V_O–S complex near the a-HfO₂/a-In₂O₃ interface, a-HfO₂ side of interface 1, d = 1.0 Å by DFT-HSE06 (remark: one site in one model; a lower structure may be missing; not checked against measurements) -> binding energy (positive if bound) relative to a free S atom (charge +2 before and after) 2.91 eV, binding energy (positive if bound) relative to a free S atom (Fermi level at the VBM of amorphous In2O3) 5.00 eV, binding energy (positive if bound) relative to a free S atom (Fermi level at mid-gap of amorphous In2O3) 2.96 eV, binding energy (positive if bound) relative to a free S atom (Fermi level at the CBM of amorphous In2O3) 3.19 eV